Formula	Symmetry	Case	Functional	Remark	Result
diffusion of the interstitial O along the coincidence interface of C54 TiSi2(001) with N-terminated wurtzite AlN(000-1)	-	4:9 surface cell match, 0.1° rotation, AlN strained by 2.5% and 1.9%, a < b < c setting	RPBE	the same calculation in r2SCAN missed its lab check; an idealized interface	segregation energy relative to the same defect in bulk TiSi2 (negative = favourable) -2.67 eV
a-InGaO (In:Ga = 2:1)	-	O atom (bonded to 4 In; 3.97 Å from the defect) at an O vacancy holding one H (charge +1; as H on metal; the missing O was bonded to 2 In and 1 Ga; nearest metals Ga at 1.9 Å, In at 2.1 Å, In at 2.7 Å, In at 3.3 Å and In at 3.5 Å)	r²SCAN	such values missed their lab check; a learned potential made the glass	C_Q(¹⁷O) 3.20 MHz; η_Q 0.65
zinc-blende gallium(III) phosphide	-	Mn_{Ga}, charge 0, spin 2, about C3v symmetry, nucleus: Ga with 4 P at 2.36 to 2.37 Å, 3.86 Å from the atom with the most spin, mean of 3 alike	HSE06	-	Voronoi spin population of the atom 0.009 electrons; PAW-sphere s spin population of the atom 0.006 electrons; site-projected net spin of p character (PAW sphere) 0.007 electrons; d contribution to the site's PAW-sphere spin magnetisation -0.004 electrons
antipolar orthorhombic (Pbca) HfO2 with Mg on 3.12% of the cation sites and Nb on 6.25% of the cation sites	-	stress-free, one quasi-random Hf29Nb2MgO64 cell	r2SCAN+rVV10	-	effective number of nearest neighbors of O 3.4; average length of bonds to O 2.124 angstrom
rock-salt magnesia	-	B_{Mg}-N_{O} pair, charge 0, atom: B with 1 N at 1.41 Å, 2 O at 1.47 Å and 3 Mg at 2.35 to 2.45 Å, part of the defect	r²SCAN	-	ground-state q_Bader(B) 2.24 e
beta-gallium(III) oxide	-	Li_{Ga}-Zn_{Ga} pair, lowest-energy structure taken separately for each charge	HSE06	the supercell may bias an open shell's anisotropy; not checked against measurements	ΔE^f (q = 0, hydrostatic, ΔV/V_0 = -1.5%) 136 meV; ΔE^f (q = 0, hydrostatic, ΔV/V_0 = +1.5%) -142 meV; ΔE_form (-2% biaxial strain, (001) plane, q = 0) 472 meV; ΔE_form (+2% biaxial strain, (001) plane, q = 0) -536 meV; change in defect formation energy at -1% strain under uniaxial stress along [100], charge state 0 159 meV; change in defect formation energy at +1% strain under uniaxial stress along [100], charge state 0 -158 meV
wurtzite AlN	P63mc	Hf on Al's site next to Y on Al's site, charge 0, spin 1/2, about C1 symmetry, nucleus: Y with 5 N at 2.16 to 2.99 Å, part of the defect, 3.1 Å from the atom with the most spin	HSE06	hardly checked against measurements for such a metal; the isotropic part lacks core polarization	smallest-magnitude principal value of the ⁸⁹Y hyperfine tensor -12.6 MHz; intermediate-magnitude principal component of A(⁸⁹Y) -15.4 MHz; ⁸⁹Y principal hyperfine coupling constant (largest in magnitude) -47.0 MHz
amorphous Al2O3 with a surface OH density of 7.2 nm⁻²	-	N atom (bonded to C and W; accepting an H bond from O) of intact adsorbed W(NtBu)2(NMe2)2, adsorbed at an areal density of 0.45/nm²	PBEsol ΔSCF on r2SCAN+rVV10 geometries	not checked against measurements; one small patch, and a learned potential made the glass; the surface is metastable, as it has a lower form; at best metastable, as a reacted form is lower	core-level N 1s binding-energy shift (relative to N bonded to C and W in gaseous W(NtBu)2(NMe2)2) 0.20 eV
gaseous V(NtBu)I3	-	name: (tert-butylimido)triiodovanadium	binary-encounter-Bethe (BEB) theory on Hartree-Fock orbitals with an ωB97M-V threshold	not checked against measurements; its ionization threshold is unsure	rate coefficient for ionization by electron impact (Maxwell–Boltzmann distribution, k_BT_e = 2 eV) 1.2e-15 m³/s; rate coefficient for ionization by electron impact (Maxwell–Boltzmann distribution, k_BT_e = 3 eV) 8.7e-15 m³/s; rate coefficient for ionization by electron impact (Maxwell–Boltzmann distribution, k_BT_e = 5 eV) 5e-14 m³/s; rate coefficient for ionization by electron impact (Maxwell–Boltzmann distribution, k_BT_e = 10 eV) 2.3e-13 m³/s
Ir(111)-(2×2)-O (θ = 1/4, fcc sites)	-	surface O atom (bonded to Ir, and to Ti of the adsorbate; 0.8 Å above the adsorbate-free surface's top heavy atom) beside reacted TiI4 (split into I3Ti (on Ir and O) and I (on Ir)), adsorbed at an areal density of 0.98/nm²	PBEsol ΔSCF on r2SCAN+rVV10 geometries	its lab check passed, but had no case like this; other products may be lower	O 1s binding energy (referenced to the Fermi level, calibrated to one measured line) 529.81 eV
γ-InSe:Si (R3m) with 3.12% of In replaced by Si (5.3 × 10^20 cm^-3)	-	bulk layered, fixed cell of the undoped crystal (r2SCAN+rVV10), periodic neutral dopants, upper-half site (along z) with 3 Se and 1 In nearest neighbors, 3m site, SOC excluded	HSE06 on r2SCAN+rVV10 geometries	not checked against measurements; another form is close in energy, and other methods may prefer it	VBM shift upon doping, with host-core alignment -0.054 eV; remaining spectral weight at the top of the valence band 97 %; VBM weight on Si 0.4 %; conduction-band shift ΔE_c relative to the undoped crystal, aligned at the host cores -0.124 eV; unfolded spectral weight of the conduction band minimum 96 %; projection of the CBM state onto Si 2.1 %
OH- and H-capped Si0.5Ge0.5(100) (OH on the Si, H on the Ge of each dimer, on alternate sides of the row)	-	reaction O-H* + ZnEt2 → O-ZnEt* + C2H6 (first ligand exchange), 1.22 nm² supercell	r2SCAN+rVV10	one random arrangement of the alloy	transition-state interatomic distance of the H–C bond made in the reaction 1.42 angstrom; transition-state interatomic distance of the Zn–O bond made in the reaction 2.18 angstrom; transition-state interatomic distance of the O–H bond broken in the reaction 1.23 angstrom; transition-state interatomic distance of the Zn–C bond broken in the reaction 2.09 angstrom; lower-bound estimate of the transition structure's imaginary frequency 1238 cm^-1
O vacancy near the interface of orthorhombic HfO2(100) on amorphous SiO2	-	5.8 Å deep on the o-HfO2 side of interface 1, site bound to 3 Hf	HSE06	one site in one model; this method missed its lab check	optical charge transition level from -1 to -2 with respect to the VBM of orthorhombic-phase HfO2, positive upward 6.11 eV; Franck-Condon shift in the final state of the -1 → -2 charge transition 0.78 eV; optical charge transition level from -2 to -1 with respect to the VBM of orthorhombic-phase HfO2, positive upward 4.47 eV; Franck-Condon shift in the final state of the -2 → -1 charge transition 0.86 eV; offset ΔQ of the potential energy minima in the configuration coordinate diagram, -1/-2 3.1 amu^½ Å
reaction Ti(CH3)2Cp2(g) + 1/2 Si2Cl6(g) + 11/2 H2(g) → TiSi(s) + 6 C2H4(g) + 3 HCl(g)	-	-	optB88-vdW//rev-vdW-DF2	this method missed its lab check, putting depositions too far uphill	electronic contribution to the reaction energy 3.48 eV; reaction free energy at 200 °C with each gas at 1 bar 1.75 eV; reaction free energy at 300 °C with each gas at 1 bar 1.30 eV; reaction free energy at 400 °C with each gas at 1 bar 0.87 eV
amorphous indium gallium zinc oxide with an atomic ratio of In:Ga:Zn = 1:1:2	-	O atom (neighbours Ga at 1.84 Å (which has 4 O), Ga at 1.88 Å (4 O), Zn at 2.06 Å (4 O), Zn at 2.44 Å (4 O)), pristine, quenched model 5, 1 eV broadening, energies calibrated against the measured ZnO peak	r2SCAN with a full core hole	such values missed their lab check; a learned potential made the glass	O K-edge onset energy (σ = 0.25 Mb) 532.99 eV; O K-edge XAS centroid (528–548 eV) 538.47 eV; position of the only O K-edge absorption peak 535.2 eV
a 4-atom Rh cluster on bare IrO2(110)	-	lowest form found, unreacted with the surface	PBEsol	the same calculation in r2SCAN+rVV10 missed its lab check; may include a change of the surface itself; the thin slab distorts	energy gain per atom on clustering of isolated adatoms (positive if clustering is favorable) 1.07 eV; energy required to detach a single atom from the cluster onto the bare surface as an isolated adatom 2.03 eV; per-atom energy with the bulk metal as zero 1.33 eV; average energy per atom needed to remove all atoms of the cluster from the surface to vacuum as free atoms 5.35 eV; fragmentation energy, N → 2 + 2 atoms, both fragments adsorbed 1.35 eV